First-principles data

Calculations on CsBiMn2Br8 in R32, No. 155 with r2SCAN+U+rVV10 yield a magnetization M of 0.00 μB per atom.
With r2SCAN+U+rVV10, we obtain for K2MnSnCl6 in P-1 a magnetization M of 0.00 μB per atom.
Calculations on LaCe3Ac2N6 in C2/m, No. 12 with r2SCAN meta-GGA yield a magnetization M of 0.00 μB per atom.
Calculations on YCu2F6 in C2/m, No. 12 with r2SCAN+U yield a magnetization M of 0.11 μB per atom.
Calculations on MnPtRhO6 in P-31c, No. 163 with r2SCAN meta-GGA yield a magnetization M of 0.11 μB per atom.
With r2SCAN meta-GGA, we obtain for Pb4GdSb3O13 in R3m, No. 160 a magnetization M of 0.33 μB per atom.
With r2SCAN+U+rVV10, we obtain for C2H7FeO8P in P21/c, No. 14 a magnetization M of 0.00 μB per atom.
Calculations on γ-brass Fe2Zn11 with r2SCAN meta-GGA yield a magnetization M of 0.28 μB per atom.
With r2SCAN+rVV10, we obtain for Cs2PtO2 in I4/mmm, No. 139 a magnetization M of 0.00 μB per atom.
With r2SCAN meta-GGA, we obtain for K3Na2TlF9 in P-3m1 a magnetization M of 0.07 μB per atom.
Calculations on Y4GaC2S in P-6m2, No. 187 with r2SCAN meta-GGA yield a magnetization M of 0.04 μB per atom.
Calculations on Ag2Cr3TaS8 in P2221 with r2SCAN meta-GGA yield a magnetization M of 0.64 μB per atom.
With r2SCAN meta-GGA, we obtain for FeCo2Rh9 in P4/mmm a magnetization M of 1.00 μB per atom.
Calculations on BaVF4 in Cmcm, No. 63 with r2SCAN+U yield a magnetization M of 0.00 μB per atom.
Calculations on Ti11Ni4Zn9 in Cmmm, No. 65 with r2SCAN meta-GGA yield a magnetization M of 0.25 μB per atom.
With r2SCAN+U, we obtain for Pb4Fe3O8Br in P4/mmm, No. 123 a magnetization M of 0.00 μB per atom.
With r2SCAN meta-GGA, we obtain for LaCoAuGe2 in I-4m2, No. 119 a magnetization M of 0.34 μB per atom.
Calculations on Ti3Sn in I4/mmm, No. 139 with r2SCAN meta-GGA yield a magnetization M of 0.00 μB per atom.
Calculations on Y2ScGa2 in P4/mbm with r2SCAN meta-GGA yield a magnetization M of 0.00 μB per atom.
With r2SCAN meta-GGA, we obtain for Cs2AcF6 in P-62m, No. 189 a magnetization M of 0.11 μB per atom.
Calculations on CsNaNbBr6 in P-31c, No. 163 with r2SCAN+rVV10 yield a magnetization M of 0.11 μB per atom.
Calculations on CeUBr2Cl4 in Pm, No. 6 with r2SCAN+U yield a magnetization M of 0.00 μB per atom.
Calculations on Nb4Fe2C in Fd-3m with r2SCAN meta-GGA yield a magnetization M of 0.00 μB per atom.
With r2SCAN meta-GGA, we obtain for SrFeAuP in P4/nmm a magnetization M of 0.00 μB per atom.
With r2SCAN meta-GGA, we obtain for nickel hexacyanoplatinate in Fm-3m, No. 225 a magnetization M of 0.00 μB per atom.
Calculations on Ba5AgZn2 in I4/mcm, No. 140 with r2SCAN meta-GGA yield a magnetization M of 0.03 μB per atom.
With r2SCAN+U, we obtain for Sr3MnHf2O9 in P-3m1 a magnetization M of 0.00 μB per atom.
Calculations on Li2VP2O7 in P-1 with r2SCAN+U yield a magnetization M of 0.00 μB per atom.
With r2SCAN meta-GGA, we obtain for EuPd2Si2 in I4/mmm, No. 139 a magnetization M of 0.00 μB per atom.
With r2SCAN meta-GGA, we obtain for Fe3RhIr6 in P21/m, No. 11 a magnetization M of 0.00 μB per atom.
Calculations on La4CoGa in C2/c, No. 15 with r2SCAN meta-GGA yield a magnetization M of 0.13 μB per atom.
Calculations on Ti2W in P-3m1, No. 164 with r2SCAN meta-GGA yield a magnetization M of 0.00 μB per atom.